{"compound": "one added water molecule (whole or as two hydroxyls) in amorphous InGaZnO4 (cooled at 270 K/ps)", "system": "at a site beside a void where it rests at charge 0 as two hydroxyls, with O bonded to Ga at 2.04 Å, In at 2.15 Å, In at 2.27 Å, and O bonded to Zn at 2.00 Å, In at 2.22 Å, In at 2.35 Å", "method": "DD-PBE0", "remark": "a learned potential made the glass; not checked against measurements, and a related check on crystals missed; one site in one model", "relative energy of the two-OH form (intact molecule taken as zero) [eV]": -0.31}